{"formula": "NiSeO2", "sg": "P1, triclinic", "xc": "r²SCAN+U", "rms displacement of O along the a axis at 298 K [Å]": 0.129, "square root of the b-axis mean-square displacement of O at 298 K [Å]": 0.104, "u_rms,∥c(O, 298 K) [Å]": 0.096}
{"formula": "AlPbIO6", "sg": "P312, trigonal", "xc": "r2SCAN", "u_rms,∥c(Pb, 298 K) [Å]": 0.092, "Pb RMS displacement ⊥ c at 298 K [Å]": 0.098, "u_rms,∥c(Al, 298 K) [Å]": 0.085, "Al RMS displacement ⊥ c at 298 K [Å]": 0.065, "u_rms,∥c(I, 298 K) [Å]": 0.071, "I RMS displacement ⊥ c at 298 K [Å]": 0.056}
{"formula": "YBiSe3", "sg": "R3m", "xc": "r²SCAN+rVV10", "u_rms,∥c(Y, 298 K) [Å]": 0.106, "Y RMS displacement ⊥ c at 298 K [Å]": 0.085, "u_rms,∥c(Bi, 298 K) [Å]": 0.124, "Bi RMS displacement ⊥ c at 298 K [Å]": 0.101, "u_rms,∥c(Se, 298 K) [Å]": 0.105, "Se RMS displacement ⊥ c at 298 K [Å]": 0.096}
{"formula": "In2ZnSe2S2", "sg": "C2, monoclinic", "xc": "r²SCAN+rVV10", "rms displacement of Zn along the a axis at 298 K [Å]": 0.115, "square root of the b-axis mean-square displacement of Zn at 298 K [Å]": 0.123, "u_rms,∥c(Zn, 298 K) [Å]": 0.117, "rms displacement of In along the a axis at 298 K [Å]": 0.111, "square root of the b-axis mean-square displacement of In at 298 K [Å]": 0.111, "u_rms,∥c(In, 298 K) [Å]": 0.116}
{"formula": "BiMnIn2S6", "sg": "P21/m", "xc": "r²SCAN+rVV10", "rms displacement of In along the a axis at 298 K [Å]": 0.120, "square root of the b-axis mean-square displacement of In at 298 K [Å]": 0.098, "u_rms,∥c(In, 298 K) [Å]": 0.111, "rms displacement of S along the a axis at 298 K [Å]": 0.124, "square root of the b-axis mean-square displacement of S at 298 K [Å]": 0.106, "u_rms,∥c(S, 298 K) [Å]": 0.112}
{"formula": "BaMn2O9P2", "sg": "C2, monoclinic", "xc": "r²SCAN+U", "rms displacement of P along the a axis at 298 K [Å]": 0.073, "square root of the b-axis mean-square displacement of P at 298 K [Å]": 0.078, "u_rms,∥c(P, 298 K) [Å]": 0.083, "rms displacement of O along the a axis at 298 K [Å]": 0.099, "square root of the b-axis mean-square displacement of O at 298 K [Å]": 0.104, "u_rms,∥c(O, 298 K) [Å]": 0.102}
{"formula": "HgPb2O2I2", "sg": "C2/m, monoclinic", "xc": "r²SCAN+rVV10", "u_rms,∥c(Pb, 298 K) [Å]": 0.115, "u_rms,∥c(Hg, 298 K) [Å]": 0.123}
{"formula": "RuFeMg2O6", "sg": "R3, rhombohedral", "xc": "r²SCAN+U", "u_rms,∥c(Mg, 298 K) [Å]": 0.073, "Mg RMS displacement ⊥ c at 298 K [Å]": 0.069, "u_rms,∥c(Fe, 298 K) [Å]": 0.064, "Fe RMS displacement ⊥ c at 298 K [Å]": 0.063, "u_rms,∥c(Ru, 298 K) [Å]": 0.052, "Ru RMS displacement ⊥ c at 298 K [Å]": 0.052}
{"formula": "R-Nb2O5", "sg": "C2/m, monoclinic", "xc": "r2SCAN", "rms displacement of Nb along the a axis at 298 K [Å]": 0.061, "square root of the b-axis mean-square displacement of Nb at 298 K [Å]": 0.062, "u_rms,∥c(Nb, 298 K) [Å]": 0.058, "rms displacement of O along the a axis at 298 K [Å]": 0.090, "square root of the b-axis mean-square displacement of O at 298 K [Å]": 0.102, "u_rms,∥c(O, 298 K) [Å]": 0.088}
{"formula": "TaON", "sg": "I41md, tetragonal", "xc": "r2SCAN", "u_rms,∥c(Ta, 298 K) [Å]": 0.061, "Ta RMS displacement ⊥ c at 298 K [Å]": 0.056, "u_rms,∥c(O, 298 K) [Å]": 0.092, "O RMS displacement ⊥ c at 298 K [Å]": 0.082, "u_rms,∥c(N, 298 K) [Å]": 0.065, "N RMS displacement ⊥ c at 298 K [Å]": 0.080}
{"formula": "CdHg2S3", "sg": "Cmc21, orthorhombic", "xc": "r²SCAN+rVV10", "rms displacement of S along the a axis at 298 K [Å]": 0.139, "square root of the b-axis mean-square displacement of S at 298 K [Å]": 0.140, "u_rms,∥c(S, 298 K) [Å]": 0.145}
{"formula": "PbSe2O5", "sg": "P21/c, monoclinic", "xc": "r2SCAN", "rms displacement of O along the a axis at 298 K [Å]": 0.146, "square root of the b-axis mean-square displacement of O at 298 K [Å]": 0.141, "u_rms,∥c(O, 298 K) [Å]": 0.147}
{"formula": "SnHPO3", "sg": "Cc, monoclinic", "xc": "r²SCAN+rVV10", "rms displacement of P along the a axis at 298 K [Å]": 0.097, "square root of the b-axis mean-square displacement of P at 298 K [Å]": 0.104, "u_rms,∥c(P, 298 K) [Å]": 0.090, "rms displacement of O along the a axis at 298 K [Å]": 0.121, "square root of the b-axis mean-square displacement of O at 298 K [Å]": 0.126, "u_rms,∥c(O, 298 K) [Å]": 0.111}
{"formula": "Cu2ZnSnTe2Se2", "sg": "Fmm2", "xc": "r²SCAN+rVV10", "rms displacement of Sn along the a axis at 298 K [Å]": 0.107, "square root of the b-axis mean-square displacement of Sn at 298 K [Å]": 0.103, "u_rms,∥c(Sn, 298 K) [Å]": 0.102, "rms displacement of Te along the a axis at 298 K [Å]": 0.112, "square root of the b-axis mean-square displacement of Te at 298 K [Å]": 0.103, "u_rms,∥c(Te, 298 K) [Å]": 0.103}
{"formula": "AlGaS3", "sg": "Cc, monoclinic", "xc": "r2SCAN", "rms displacement of S along the a axis at 298 K [Å]": 0.105, "square root of the b-axis mean-square displacement of S at 298 K [Å]": 0.103, "u_rms,∥c(S, 298 K) [Å]": 0.108}
{"formula": "PtCuF6", "sg": "Cc, monoclinic", "xc": "r2SCAN", "rms displacement of F along the a axis at 298 K [Å]": 0.115, "square root of the b-axis mean-square displacement of F at 298 K [Å]": 0.111, "u_rms,∥c(F, 298 K) [Å]": 0.116}